DFT results

* monoclinic SbPO5 (space group C2/c, no. 15): DFT-PBE computed band gap Eg 2.63 eV
* Au4Al5Ga3 (space group P-43m): DFT-PBE DOS near EF (about ±0.4 eV) 0.321 states/eV per atom, energy of mixing ΔE_mix (reference states: AuGa2 and AuAl2, both in space group Fm-3m) 12.22 meV/atom
* orthorhombic CoCuAl2 (space group Cmmm, no. 65): EAM (force field) (remark: without LO-TO splitting) maximum zone-center phonon frequency (no LO-TO splitting) 328 cm-1
* Sn3C5 (space group P-43m): DFT-PBEsol unit cell dimension a 4.673 angstrom, ρ 6.772 g/cm^3, mean distance to the closest neighbouring atom 1.842 angstrom, average distance between each C atom and its closest neighbour 1.637 angstrom
* HfSnO4 (space group Cmmm): PET-OMat-S (machine-learned potential) V/N 12.7 Å3/atom
* rhombohedral ordered Hf0.2Zr0.8N (space group R-3m, no. 166), oxygen-on-nitrogen substitution (site 3 of 3), x_O = 20%: DFT-PBE unit cell dimension a 3.238 angstrom, unit-cell edge length c 39.88 angstrom, average bond length at the dopant site (6 nearest neighbors) 2.351 angstrom, change in average atomic volume 0.185 %
* 4H diamond (C) (space group P63/mmc), (0001) surface, 8.3 Å film, hydrogen-capped: non-SCC DFTB+LJ (tight binding) computed direct band gap 8.268 eV; vs measured: bulk C (diamond, Fd-3m): smallest direct gap = 7.3 eV (298 K)
* W2ReMoO8, sheet: rev-vdW-DF2 (remark: doubtful: it includes the strain energy of another functional's geometry) ΔE_mix vs. isostructural 2D WMoO4 and 2D WReO4 -1.138 meV/atom